DFT results

## orthorhombic ordered Ge0.25Si0.75 in Pmm2
PBEsol results
volume: 20.8 Å³/atom

## monoclinic AlGaO3 in Cm
PET-OMAD-S+D3(BJ) (machine-learned potential) results
volume: 9.8 Å³/atom